DFT results

compound, space group, system, measured, theory, remark, calculated bandgap energy [eV]
Y3Ru2In, #123, -, -, BEEF-vdW, -, 0.00
MgZn5Te6, #25, -, -, HSE06 hybrid DFT, -, 2.33
ordered LaIn0.5Al0.5, #225, -, -, HSE06 hybrid DFT, -, 0.00
Ba2LuSbO6, Fm-3m, -, -, DD-r2SCANH, -, 6.38
Mg2Y2LuIn, P-3m1, +1.5% biaxial strain in the (0001) plane, -, PBEsol+SOC, -, 0.00
AlBN2, #156, sheared by +2.25% between the [11-20] and [1-100] axes, -, DFT (PBEsol), -, 3.97
CdLuAsS, #160, same cell size and shape as CdInAsS, -, HSE06 hybrid DFT, -, 1.69
NbCr2C2N, Amm2, on the lattice of NbW2C2N, -, HSE06 hybrid DFT, -, 0.00
CsRbLiRhBr6, #156, "biaxial ε∥ = -1.5%, (11-20) plane", -, HSE06 hybrid DFT, -, 2.78
caesium chloride, #194, -, CsCl (Pm-3m): band gap 8.2 eV, DSH, -, 8.56
CaHgZn2Te4, #82, -, -, DD-r2SCANH, -, 1.71
Zr4FeNi, #97, -, -, LAK, -, 0.00
LaSnN2I, #11, pressure: 2 GPa, -, DFT (PBEsol), -, 0.91
potassium azide, #123, -, -, HSE06 hybrid DFT, -, 4.94
ZrSSe, #11, "(100) biaxial strain, ε∥ = +1.5%, ε⊥ = 0", "ZrSSe (P-3m1): band gap 1.46 eV (single crystal, n-type, approximate)", GW (G0W0 from PBE), "doubtful: the step to a band edge, which was taken from another method's bands, may not hold here", 1.44
TiPd4, #87, -, -, AM05, -, 0.00
PtCoSi, P4/nmm, -, -, HSE06 hybrid DFT, -, 0.00
ZrPtO4, I41md, on the lattice of TiPtO4, -, HSE06 hybrid DFT, -, 3.17
CaSrNF, #160, -, -, HSEsol, -, 2.54
Pb4CGe3, #115, "biaxial ε∥ = -1.5%, (001) plane", -, HSEsol, -, 0.00
NiCu3, #65, -, "Cu0.75Ni0.25 (alloy, Fm-3m): band gap 0 eV (metallic, no gap)", HSE06 hybrid DFT, -, 0.00
yavapaiite-type SrGeP2O8, #12, -, -, r2SCAN meta-GGA, -, 5.23
Na2NiO2, #166, same cell size and shape as Ag2NiO2, -, HISS, doubtful: it relaxed to a cell whose proportions differ from the given one's by over 8%, 0.00
Cu2ZnSnS3Se, #1, +2% axial strain in the [010] direction, -, HSE06 hybrid DFT, -, 1.17